Si(OEt)4 adsorbed on Si(100)-(2×1), with one F on each dimer atom, coverage 0.85 per nm², reacted: split into SiC6H15O3F (with F from the surface, unbound) and C2H5O (on Si), 1 Si-O bond opened by HSE06-D3//r2SCAN+rVV10 (remark: not checked against measurements; other products may be lower) => reactive chemisorption energy, gas-phase reference (negative = exothermic) -1.03 eV
CF adsorbed on α-cristobalite SiO2(101) with 4.9 single silanols per nm², coverage 0.61 per nm², reacted: CHOF (with OH from the surface, on Si) by RPBE-D3//r2SCAN+rVV10 (remark: the same calculation in r2SCAN+rVV10 missed its lab check; other products may be lower) => reactive chemisorption energy, gas-phase reference (negative = exothermic) -1.89 eV
adsorption system of SiCl₄ on hydroxylated HfO₂(1̄11) (monoclinic phase), 2.3 terminal and 2.3 bridging OH nm^-2, coverage 0.76 per nm², reacted: split into SiCl3 (on Hf and O) and Cl (on Hf), 1 Si-Cl bond opened by ωB97M-V//r2SCAN+rVV10 (remark: not checked against measurements; other products may be lower) => reactive chemisorption energy, gas-phase reference (negative = exothermic) -2.77 eV